{"compound": "Si(100)-(2×1) slab fully H-capped at the dimers, one H per dimer atom", "system": "etch step (*Si)2(*SiH)Si(OH) + H2O(g) + H2O(g) → (*Si)2Si(OH)2 + *SiH2 + H2O(g) (H2O breaking the Si-Si dimer bond, with a second H2O as the proton's relay), 1.18 nm² cell", "method": "ωB97M-V//r2SCAN+rVV10", "remark": "r2SCAN+rVV10 missed its lab check on barriers", "ΔE‡ relative to the adsorbed state [eV]": 1.35, "TS energy relative to separated reactants [eV]": 0.52, "ETS − E_products(ads) [eV]": 1.93}
{"compound": "OH-terminated amorphous SiO2 (4.1 OH nm⁻²)", "system": "reaction O-H* + GaMe3 → O-GaMe2* + CH4 (GaMe3 = trimethylgallium), 1.45 nm² cell", "method": "HSE06-D3(BJ)//r2SCAN+rVV10", "remark": "r2SCAN+rVV10 missed its lab check on barriers; one patch of a glass that a learned potential made; the slab has a lower form", "ΔE‡ (from the adsorbed state) [eV]": 0.36, "TS energy relative to separated reactants [eV]": -0.37}